crystal & space group & system & method & remark & result \\
\hline
CdAu5Al & P4/mmm & - & r²SCAN & - & phonon-limited basal-plane resistivity at 300 K 9.586 μΩ-cm; ρph(300 K) along c 8.352 μΩ-cm; λep 0.448; mean free path of electrons at 300 K 11.77 nm \\
Zr3N & P6322 & - & r²SCAN & - & phonon-limited basal-plane resistivity at 300 K 64.38 μΩ-cm; ρph(300 K) along c 43.68 μΩ-cm; λep 0.228; mean free path of electrons at 300 K 7.163 nm \\
Ni2GaAl & P4/mmm & - & r²SCAN & - & phonon-limited basal-plane resistivity at 300 K 7.165 μΩ-cm; ρph(300 K) along c 8.444 μΩ-cm; λep 0.352; mean free path of electrons at 300 K 13.56 nm \\
V3Zn & P4/mmm & - & r²SCAN & - & phonon-limited basal-plane resistivity at 300 K 36.72 μΩ-cm; ρph(300 K) along c 56.71 μΩ-cm; λep 0.710; mean free path of electrons at 300 K 2.342 nm \\
AuAg2Zn & I-4m2 & on the lattice of AuCu2Zn & GGA-PBEsol & - & phonon-limited basal-plane resistivity at 300 K 3.081 μΩ-cm; ρph(300 K) along c 2.650 μΩ-cm; λep 0.206; mean free path of electrons at 300 K 28.77 nm \\
RuIr2 & I4/mmm & - & r²SCAN & - & phonon-limited basal-plane resistivity at 300 K 6.374 μΩ-cm; ρph(300 K) along c 8.372 μΩ-cm; λep 0.469; mean free path of electrons at 300 K 7.341 nm \\
Sc2TeS & P63/mmc & -2.4% biaxial strain in the (0001) plane & r²SCAN & - & phonon-limited basal-plane resistivity at 300 K 22.58 μΩ-cm; ρph(300 K) along c 42.77 μΩ-cm; λep 0.128; mean free path of electrons at 300 K 15.99 nm \\
HfTiMoCu & P4mm & - & r²SCAN & - & phonon-limited basal-plane resistivity at 300 K 30.24 μΩ-cm; ρph(300 K) along c 30.18 μΩ-cm; λep 0.623; mean free path of electrons at 300 K 3.455 nm \\
ZrNiCuSi2 & I-4m2 & - & r²SCAN & - & phonon-limited basal-plane resistivity at 300 K 12.30 μΩ-cm; ρph(300 K) along c 12.40 μΩ-cm; λep 0.176; mean free path of electrons at 300 K 14.56 nm \\
Nb3Ru & P4/mmm & - & GGA-PBEsol & - & phonon-limited basal-plane resistivity at 300 K 7.897 μΩ-cm; ρph(300 K) along c 10.14 μΩ-cm; λep 0.301; mean free path of electrons at 300 K 12.57 nm \\
Hf2RuZn & P4/mmm & - & r²SCAN & - & phonon-limited basal-plane resistivity at 300 K 27.37 μΩ-cm; ρph(300 K) along c 21.00 μΩ-cm; λep 0.193; mean free path of electrons at 300 K 11.97 nm \\
La2Cu2SbP & P-6m2 & on the lattice of La2Pt2SbP & GGA-PBEsol & doubtful & phonon-limited basal-plane resistivity at 300 K 94.14 μΩ-cm; ρph(300 K) along c 161.4 μΩ-cm; λep 0.808; mean free path of electrons at 300 K 1.498 nm \\
Sc3Ir2In & P4/mmm & - & r²SCAN & - & phonon-limited basal-plane resistivity at 300 K 20.67 μΩ-cm; ρph(300 K) along c 16.04 μΩ-cm; λep 0.240 \\
TiTaMoRu & P4mm & - & r²SCAN & - & phonon-limited basal-plane resistivity at 300 K 12.19 μΩ-cm; ρph(300 K) along c 16.52 μΩ-cm; λep 0.459; mean free path of electrons at 300 K 8.322 nm \\
Sc3Ru2Ni & P4/mmm & - & GGA-PBEsol & - & phonon-limited basal-plane resistivity at 300 K 7.807 μΩ-cm; ρph(300 K) along c 5.112 μΩ-cm; λep 0.117; mean free path of electrons at 300 K 23.84 nm \\
Au2B & P63/mmc & on the lattice of Pt2B & GGA-PBEsol & - & phonon-limited basal-plane resistivity at 300 K 11.01 μΩ-cm; ρph(300 K) along c 10.03 μΩ-cm; λep 0.485; mean free path of electrons at 300 K 9.031 nm \\
Ru4NiAl5 & P4/mmm & - & r²SCAN & - & phonon-limited basal-plane resistivity at 300 K 9.314 μΩ-cm; ρph(300 K) along c 18.10 μΩ-cm; λep 0.341; mean free path of electrons at 300 K 8.485 nm \\
Cu3Ag & I4/mmm & on the lattice of Pd3Ag & GGA-PBEsol & - & phonon-limited basal-plane resistivity at 300 K 4.673 μΩ-cm; ρph(300 K) along c 4.525 μΩ-cm; λep 0.291; mean free path of electrons at 300 K 17.91 nm \\
CaNi2Al & R-3m & - & r²SCAN & - & phonon-limited basal-plane resistivity at 300 K 8.667 μΩ-cm; ρph(300 K) along c 50.00 μΩ-cm; λep 0.308; mean free path of electrons at 300 K 8.988 nm \\
Zr3Ti3Si2P & P-62m & - & r²SCAN & doubtful & phonon-limited basal-plane resistivity at 300 K 83.03 μΩ-cm; ρph(300 K) along c 17.55 μΩ-cm; λep 0.165; mean free path of electrons at 300 K 9.296 nm \\
Sc4HfCu & P4/mmm & - & r²SCAN & - & phonon-limited basal-plane resistivity at 300 K 81.08 μΩ-cm; ρph(300 K) along c 219.8 μΩ-cm; λep 0.621; mean free path of electrons at 300 K 1.952 nm \\
Ti2NbTa3N6 & R3 & on the lattice of Ti2NbMo3N6 & r²SCAN & doubtful: differences from other cells or methods may come from unequal k-meshes, smearings or other settings & phonon-limited basal-plane resistivity at 300 K 20.06 μΩ-cm; ρph(300 K) along c 43.98 μΩ-cm; λep 0.427; mean free path of electrons at 300 K 5.387 nm \\
ScTiAl6 & P-6m2 & - & GGA-PBEsol & - & phonon-limited basal-plane resistivity at 300 K 23.31 μΩ-cm; ρph(300 K) along c 29.05 μΩ-cm; λep 0.295; mean free path of electrons at 300 K 7.567 nm \\
Zr3Ti3Ge2P & P-62m & - & GGA-PBEsol & doubtful & phonon-limited basal-plane resistivity at 300 K 114.0 μΩ-cm; ρph(300 K) along c 19.32 μΩ-cm; λep 0.145; mean free path of electrons at 300 K 9.308 nm \\
Mo2PtNi & I4/mmm & - & r²SCAN & - & phonon-limited basal-plane resistivity at 300 K 21.91 μΩ-cm; ρph(300 K) along c 23.09 μΩ-cm; λep 0.569; mean free path of electrons at 300 K 4.654 nm \\
YRh2PtB & P4/mmm & - & GGA-PBEsol & doubtful & phonon-limited basal-plane resistivity at 300 K 11.31 μΩ-cm; ρph(300 K) along c 26.45 μΩ-cm; λep 0.045; mean free path of electrons at 300 K 118.3 nm \\
WCo & P4/mmm & - & GGA-PBEsol & - & phonon-limited basal-plane resistivity at 300 K 7.163 μΩ-cm; ρph(300 K) along c 7.756 μΩ-cm; λep 0.266; mean free path of electrons at 300 K 11.60 nm \\
IrPd3Cu4 & P4/mmm & - & r²SCAN & - & phonon-limited basal-plane resistivity at 300 K 11.92 μΩ-cm; ρph(300 K) along c 23.22 μΩ-cm; λep 0.374; mean free path of electrons at 300 K 7.596 nm \\
Ta3NbHf2C6 & P3m1 & on the lattice of Ta3NbTi2C6 & r²SCAN & - & phonon-limited basal-plane resistivity at 300 K 19.07 μΩ-cm; ρph(300 K) along c 18.66 μΩ-cm; λep 0.597; mean free path of electrons at 300 K 6.148 nm \\
WMo3N4 & P-3m1 & - & r²SCAN & - & phonon-limited basal-plane resistivity at 300 K 13.07 μΩ-cm; ρph(300 K) along c 64.87 μΩ-cm; λep 0.730; mean free path of electrons at 300 K 4.801 nm \\
trigonal BaSi2 & P-3m1 & at 2 GPa & r²SCAN & - & phonon-limited basal-plane resistivity at 300 K 23.60 μΩ-cm; ρph(300 K) along c 42.97 μΩ-cm; λep 0.366; mean free path of electrons at 300 K 9.107 nm \\
BaSr2Mg & P4/mmm & on the lattice of BaSr2Zn & GGA-PBEsol & - & phonon-limited basal-plane resistivity at 300 K 51.67 μΩ-cm; ρph(300 K) along c 74.11 μΩ-cm; λep 0.456; mean free path of electrons at 300 K 3.994 nm \\